Mn$_{3}$Co$_{8}$Si$_{5}$ (space group Pm$\bar{3}$m) by r²SCAN => net magnetic moment 1.06 μB/atom
CoO(OH) (space group Pnma) by r2SCAN+U => net magnetic moment 0.00 μB/atom
Ni$_{3}$Zn (space group Pm$\bar{3}$m) by r²SCAN => net magnetic moment 0.36 μB/atom
orthorhombic CaTiO3 (space group Pnma) by r²SCAN => net magnetic moment 0.00 μB/atom
Ca$_{2}$Sc$_{2}$N$_{3}$ (space group R$\bar{3}$m) by r²SCAN => net magnetic moment 0.00 μB/atom
Cs$_{2}$Tl$_{2}$PtSn$_{2}$Te$_{9}$ (space group Fmmm) by r2SCAN+rVV10 => net magnetic moment 0.00 μB/atom
Ag$_{2}$HgSnSe$_{2}$S$_{2}$ (space group C2) by r2SCAN+rVV10 => net magnetic moment 0.00 μB/atom
parawollastonite (CaSiO3) (space group P21/c) by r²SCAN => net magnetic moment 0.00 μB/atom
Sc2VC2 (space group P-3m1) by r²SCAN => net magnetic moment 0.00 μB/atom
Tc$_{3}$O$_{8}$ (space group Cmmm) by r²SCAN (remark: the magnetic order is undecided) => net magnetic moment 0.00 μB/atom
La$_{2}$BiO$_{2}$ (space group Cmcm) by r2SCAN+rVV10 => net magnetic moment 0.00 μB/atom
Be$_{4}$B$_{6}$O$_{12}$S (space group I$\bar{4}$3m) by r²SCAN => net magnetic moment 0.00 μB/atom
V$_{4}$PtAu$_{5}$N$_{2}$ (space group P$\bar{6}$m2) by r²SCAN (remark: the magnetic order is undecided) => net magnetic moment 0.00 μB/atom
Ti$_{2}$Ag$_{5}$B$_{2}$ (space group Pmmn) by r²SCAN => net magnetic moment 0.00 μB/atom
Co$_{2}$Pd$_{3}$ (space group R$\bar{3}$m) by r²SCAN => net magnetic moment 0.96 μB/atom
La$_{3}$V$_{2}$O$_{8}$(AsO$_{4}$) (space group C2/c) by r²SCAN => net magnetic moment 0.00 μB/atom
alpha-manganous sulfate by r2SCAN+U => net magnetic moment 0.00 μB/atom
ZnBeS$_{2}$ (space group Pna2$_{1}$) by r²SCAN => net magnetic moment 0.00 μB/atom
Zr5O2 (space group C2/c) by r²SCAN => net magnetic moment 0.00 μB/atom
Cu$_{3}$InS$_{4}$ (space group I$\bar{4}$2m) by r2SCAN+rVV10 => net magnetic moment 0.00 μB/atom
Zn4H2SCl4 (space group I-4) by HSE06 => net magnetic moment 0.00 μB/atom
Ba$_{11}$InSb$_{3}$As$_{6}$ (space group Iba2) by r²SCAN => net magnetic moment 0.00 μB/atom
RbAu (space group Fm-3m) by r2SCANh => net magnetic moment 0.00 μB/atom
KCuO$_{2}$ (potassium cuprate(III)) (space group Cmcm) by r2SCAN+U => net magnetic moment 0.00 μB/atom
K$_{2}$BaOs$_{4}$O$_{12}$ (space group R$\bar{3}$) by r2SCAN+rVV10 => net magnetic moment 0.00 μB/atom
CO2 (space group R-3m) by r2SCAN+rVV10 => net magnetic moment 0.00 μB/atom
KHTe (space group Pbca) by HSE06+D3 => net magnetic moment 0.00 μB/atom
3R-calcium disilicide by r²SCAN => net magnetic moment 0.00 μB/atom
Ta$_{3}$O$_{6}$N (space group Cm) by HSE06 => net magnetic moment 0.00 μB/atom
CuPd3O4 (space group Cmmm) by r2SCAN+rVV10 => net magnetic moment 0.00 μB/atom
Li$_{5}$Si$_{2}$B$_{12}$ (space group Amm2) by r²SCAN => net magnetic moment 0.00 μB/atom
TiMo$_{3}$N$_{4}$ (space group Amm2) by r²SCAN => net magnetic moment 0.00 μB/atom